First-principles data

[HSE06 on r2SCAN geometries] In-Ga-O in the amorphous phase (In:Ga at. ratio 3:1), O atom (bonded to 2 In and 1 Ga; 2.92 Å from the defect) at interstitial H (charge -1; as a hydroxyl; nearest metals In at 2.5 Å, In at 2.7 Å, In at 2.7 Å, In at 2.7 Å and In at 2.8 Å) (remark: such values missed their lab check; a learned potential made the glass; it may ionize in a larger cell; metals trap two of the electrons, and in HSE06 such forms are almost never as stable as charge +1): electric quadrupole coupling constant C_Q of the O-17 nucleus = 5.39 MHz
[HISS] one N atom replacing one O atom in a-InGaZnO4 at a reduced density of 5.53 g/cm³, oxygen position formerly bound to one gallium (1.87 Å) and three indium atoms (2.11, 2.24, 2.42 Å) (remark: a learned potential made the glass; not checked against measurements, and a related check on crystals missed; one site in one model): reaction energy ΔE for V_O (charge 0) + ½N2 → filled site (charge -1) with EF at the conduction band minimum (negative if favourable) = -0.27 eV, reaction energy ΔE for V_O (charge +2) + ½N2 → filled site (charge -1) with EF at the conduction band minimum (negative if favourable) = -1.25 eV